Computed values

GeLi₂S₄Sr [I4̄2m, no. 121], vacant germanium site (Vac_{Ge}), Δμ at the growth limit of lowest defect ΔHf by r2SCAN with HSE06 band edges (remark: further charges may be stable) => charge-state +2 formation energy (EF at the VB maximum) -0.55 eV, charge-state +1 formation energy (EF at the VB maximum) 1.01 eV, charge-state 0 formation energy (EF at the VB maximum) 2.55 eV, charge-state -1 formation energy (EF at the VB maximum) 4.46 eV, charge-state -2 formation energy (EF at the VB maximum) 5.67 eV, charge-state -3 formation energy (EF at the VB maximum) 8.71 eV
FeN [F4̄3m, no. 216], neutral vacant nitrogen site (Vac_{N}), under nitrogen-rich conditions by r2SCAN => formation energy 1.86 eV
Ge₃N₄ [P31c, no. 159] by r2SCAN => atomic volume 12.4 Å3/atom
C₃N₆Sc₂ [R3̄c, no. 167], lithium interstitial (Liᵢ) by r2SCAN with HSE06 band edges (remark: further charges may be stable) => ZPL energy for hole capture by the 0 charge state 4.06 eV
ScPSe3S [P-1], F on S's site, in the growth that favours it most by r2SCAN+rVV10 with HSE06 band edges => charge-state +1 formation energy (EF at the VB maximum) 0.72 eV, charge-state 0 formation energy (EF at the VB maximum) 1.40 eV, charge-state -1 formation energy (EF at the VB maximum) 2.44 eV
LaO₉Ta₃ [Pnma, no. 62], titanium substituting for tantalum (Ti_{Ta}), 4a site at x = 0, y = 0, z = 0, growth conditions giving the lowest defect formation energy by r2SCAN with HSE06 band edges (remark: further charges may be stable) => defect formation energy E^f for a mid-gap Fermi level 0.23 eV
CaGe₂O₅(201) [Pbam, no. 55], top layer O, then O and CaGe₂O₂ by r2SCAN => surface energy γ 1.20 J/m2
Sc4BiSb3 [I4/mmm], Bi and Sb on each other's sites, charge: 0 by r2SCAN+rVV10 => energy required to interchange two atoms on nearby lattice sites -0.03 eV
Gd₈O₈Sn₃(205̄) [C2/m, no. 12], top layer 2 O, then O by r2SCAN => surface energy γ 0.88 J/m2
CH3CoNa3O7P2 [P21/m], (100) surface, ending in O (out of PO) over 2 H, C, P (out of PO) and Na by r2SCAN+rVV10 => surface energy γ 0.81 J/m2
C [Fd-3m], Mg on C's site next to a vacancy of C by HSE06 (remark: another spin is within 0.1 eV) => total magnetic moment in charge state +1 1 Bohr magnetons, total magnetic moment in charge state -1 3 Bohr magnetons
w-AlN, pair made of magnesium substituting for aluminum and a vacant nitrogen site (Mg_{Al}–Vac_{N}) by HSE06 => (2-/1-) CTL above the VBM 5.41 eV, (2-/1-) CTL below the CBM 0.19 eV
AsBi₂Ca₆P [P2₁/c, no. 14], vacant calcium site (Vac_{Ca}), 4e site at (0.36, 0.2, 0.05), most favorable growth conditions for the defect by r2SCAN+rVV10 with HSE06 band edges => charge-state +3 formation energy (EF at the VB maximum) 1.75 eV, charge-state +2 formation energy (EF at the VB maximum) 1.76 eV, charge-state +1 formation energy (EF at the VB maximum) 2.63 eV, charge-state 0 formation energy (EF at the VB maximum) 2.70 eV, charge-state -1 formation energy (EF at the VB maximum) 2.99 eV, charge-state -2 formation energy (EF at the VB maximum) 3.51 eV
LuRbS₂(101̄4) [R3̄m, no. 166], top layer S, then RbLu, from the bulk band edges by r2SCAN+rVV10 => electron affinity χ 2.18 eV
Lu₀.₇₅Y₀.₂₅NiO₃ [P2₁/c, no. 14], substitutionally disordered alloy by r2SCAN+U => formation energy from the elements -2.49 eV atom⁻¹
LiMn₂O₄(001) [C2/m, no. 12], top layer half a plane of Mn, then Li by r2SCAN+U => surface relaxation Δz of the outer Mn atoms (relative to the slab center, outward positive) -0.08 Å